HSE06 hybrid DFT gives B5 In2 N6 P1 [R3m] an E_form of -0.02 eV per atom.